DFT results

| formula | symmetry | system | theory | volume [Å³/atom] |
|---|---|---|---|---|
| Se₅Sn₄Zn | I4/mmm | 1 GPa | DFT (PBEsol) | 24.7 |